Simulation summary

diamond cubic Si (Fd-3m), interstitial H, in the lowest form on its migration path; HSE (remark: the same calculation in r2SCAN missed its lab check); lowest principal value of the elastic dipole (positive if it expands the crystal) (charge +1, Fermi level at the valence band top) 4.2 eV; middle principal value of the elastic dipole (positive if it expands the crystal) (charge +1, Fermi level at the valence band top) 4.2 eV; highest principal value of the elastic dipole (positive if it expands the crystal) (charge +1, Fermi level at the valence band top) 8.7 eV
alpha-Al2O3, complex of a nitrogen-on-oxygen substitution and the hydrogen interstitial, charge-state-specific ground-state geometry; HSE (remark: the supercell may bias an open shell's anisotropy; not checked against measurements); lowest principal value of the elastic dipole (positive if it expands the crystal) (charge +1, Fermi level at the valence band top) 0.7 eV; middle principal value of the elastic dipole (positive if it expands the crystal) (charge +1, Fermi level at the valence band top) 3.2 eV; highest principal value of the elastic dipole (positive if it expands the crystal) (charge +1, Fermi level at the valence band top) 17.6 eV
hafnon (HfSiO4), titanium-on-hafnium substitution, charge-state-specific ground-state geometry; DD-r2SCAN (remark: the supercell may bias an open shell's anisotropy; not checked against measurements); lowest principal value of the elastic dipole (positive if it expands the crystal) (charge -1, Fermi level at the valence band top) -1.1 eV; middle principal value of the elastic dipole (positive if it expands the crystal) (charge -1, Fermi level at the valence band top) -1.1 eV; highest principal value of the elastic dipole (positive if it expands the crystal) (charge -1, Fermi level at the valence band top) -0.9 eV
monoclinic HfO2, titanium interstitial, charge-state-specific ground-state geometry; DD-r2SCAN (remark: the spin is unsure; not checked against measurements); lowest principal value of the elastic dipole (positive if it expands the crystal) (charge +2, Fermi level at the valence band top) -2.0 eV; middle principal value of the elastic dipole (positive if it expands the crystal) (charge +2, Fermi level at the valence band top) 10.5 eV; highest principal value of the elastic dipole (positive if it expands the crystal) (charge +2, Fermi level at the valence band top) 22.0 eV
4H-SiC (P63mc), Bi on Si's site next to a vacancy of Si, in the lowest form on its migration path; HSE (remark: a rival form or path lies close; the supercell may bias an open shell's anisotropy; not checked against measurements); lowest principal value of the elastic dipole (positive if it expands the crystal) (charge -2, Fermi level at the valence band top) -7.4 eV; middle principal value of the elastic dipole (positive if it expands the crystal) (charge -2, Fermi level at the valence band top) 12.9 eV; highest principal value of the elastic dipole (positive if it expands the crystal) (charge -2, Fermi level at the valence band top) 19.0 eV
AlAs, aluminum antisite on the arsenic site, charge-state-specific ground-state geometry; HSE (remark: not checked against measurements); lowest principal value of the elastic dipole (positive if it expands the crystal) (charge -1, Fermi level at the valence band top) 0.3 eV; middle principal value of the elastic dipole (positive if it expands the crystal) (charge -1, Fermi level at the valence band top) 6.8 eV; highest principal value of the elastic dipole (positive if it expands the crystal) (charge -1, Fermi level at the valence band top) 7.9 eV
Ru, antimony substitutional; RPBE (remark: the same calculation in PBEsol missed its lab check); lowest principal value of the elastic dipole (positive if it expands the crystal) 10.1 eV; middle principal value of the elastic dipole (positive if it expands the crystal) 10.1 eV; highest principal value of the elastic dipole (positive if it expands the crystal) 14.7 eV
monoclinic ZrO2 (P2_1/c, monoclinic), oxygen divacancy, charge-state-specific ground-state geometry; DD-r2SCAN (remark: not checked against measurements); lowest principal value of the elastic dipole (positive if it expands the crystal) (charge 0) -4.2 eV; middle principal value of the elastic dipole (positive if it expands the crystal) (charge 0) 0.2 eV; highest principal value of the elastic dipole (positive if it expands the crystal) (charge 0) 1.0 eV
monoclinic InGaZnO4 (P2/m, monoclinic), complex of a zinc antisite on the gallium site and a vacancy on the oxygen sublattice, no cation disorder, lowest-energy defect geometry at each charge; HSE (remark: not checked against measurements); lowest principal value of the elastic dipole (positive if it expands the crystal) (charge -1, Fermi level at the valence band top) -4.8 eV; middle principal value of the elastic dipole (positive if it expands the crystal) (charge -1, Fermi level at the valence band top) -3.3 eV; highest principal value of the elastic dipole (positive if it expands the crystal) (charge -1, Fermi level at the valence band top) -1.9 eV
zinc-blende Si0.5Ge0.5, vanadium interstitial, atomically ordered alloy, global-minimum geometry for each charge state q; DD-r2SCAN (remark: the spin is unsure; not checked against measurements); lowest principal value of the elastic dipole (positive if it expands the crystal) (charge +1, Fermi level at the valence band top) 4.5 eV; middle principal value of the elastic dipole (positive if it expands the crystal) (charge +1, Fermi level at the valence band top) 5.5 eV; highest principal value of the elastic dipole (positive if it expands the crystal) (charge +1, Fermi level at the valence band top) 5.5 eV
alpha-quartz SiO2, complex of an arsenic-on-silicon substitution and the hydrogen interstitial, charge-state-specific ground-state geometry; r²SCAN (remark: not checked against measurements); lowest principal value of the elastic dipole (positive if it expands the crystal) (charge 0) 2.1 eV; middle principal value of the elastic dipole (positive if it expands the crystal) (charge 0) 5.9 eV; highest principal value of the elastic dipole (positive if it expands the crystal) (charge 0) 10.3 eV
wurtzite AlN (P63mc), B on Al's site next to a vacancy of N, in its lowest form at each charge; r²SCAN (remark: not checked against measurements); lowest principal value of the elastic dipole (positive if it expands the crystal) (charge 0) -16.6 eV; middle principal value of the elastic dipole (positive if it expands the crystal) (charge 0) -15.8 eV; highest principal value of the elastic dipole (positive if it expands the crystal) (charge 0) -0.6 eV
ZnO, potassium-on-zinc substitution, charge-state-specific ground-state geometry; DD-r2SCAN (remark: not checked against measurements); lowest principal value of the elastic dipole (positive if it expands the crystal) (charge -1, Fermi level at the valence band top) 11.3 eV; middle principal value of the elastic dipole (positive if it expands the crystal) (charge -1, Fermi level at the valence band top) 11.7 eV; highest principal value of the elastic dipole (positive if it expands the crystal) (charge -1, Fermi level at the valence band top) 11.7 eV
CuAu-I ordered In0.5Ga0.5As, ruthenium-on-gallium substitution, atomically ordered alloy, global-minimum geometry for each charge state q; DD-r2SCAN (remark: not checked against measurements); lowest principal value of the elastic dipole (positive if it expands the crystal) (charge +1, Fermi level at the valence band top) -2.8 eV; middle principal value of the elastic dipole (positive if it expands the crystal) (charge +1, Fermi level at the valence band top) -0.5 eV; highest principal value of the elastic dipole (positive if it expands the crystal) (charge +1, Fermi level at the valence band top) -0.5 eV
beta-Si3N4, iron interstitial, minimum-energy geometry along the jump path; GGA-PBEsol (remark: the supercell may bias an open shell's anisotropy; not checked against measurements); lowest principal value of the elastic dipole (positive if it expands the crystal) (charge 0) -1.8 eV; middle principal value of the elastic dipole (positive if it expands the crystal) (charge 0) -1.8 eV; highest principal value of the elastic dipole (positive if it expands the crystal) (charge 0) 9.3 eV
β-Ga2O3, complex of an aluminum-on-gallium substitution and the oxygen self-interstitial, charge-state-specific ground-state geometry; r²SCAN (remark: the supercell may bias an open shell's anisotropy; not checked against measurements); lowest principal value of the elastic dipole (positive if it expands the crystal) (charge +1, Fermi level at the valence band top) 3.8 eV; middle principal value of the elastic dipole (positive if it expands the crystal) (charge +1, Fermi level at the valence band top) 5.9 eV; highest principal value of the elastic dipole (positive if it expands the crystal) (charge +1, Fermi level at the valence band top) 10.7 eV